ZnNb2B6 (P6/mmm) by PBEsol -> formation energy from the elements -0.41 eV per atom
SrAgAsO4 (Cmcm) by MACE-MPA-0 (machine-learned potential) -> formation energy from the elements -1.78 eV per atom